{"formula": "ZrTi3Se8", "sg": "P-4m2", "xc": "MS2", "electronic DOS in a window of about ±0.4 eV centered on the Fermi energy [states/eV per atom]": 0.321}
{"formula": "TiMo7", "sg": "P2/m", "xc": "DFT (PBEsol)", "atomic volume [Å³/atom]": 15.3}
{"formula": "GdCuPt6O8", "sg": "Pm-3", "xc": "PBE+U", "atomic volume [Å³/atom]": 12.5}
{"formula": "SrEu3O4", "sg": "Pm-3m", "case": "lattice fixed to that of BaEu3O4", "xc": "MACE-MPA-0 (machine-learned potential)", "longitudinal sound velocity vl (polycrystalline) [km s⁻¹]": 4.144, "isotropic aggregate VS [km s⁻¹]": 2.576, "elastic Debye temperature θD [K]": 322.1}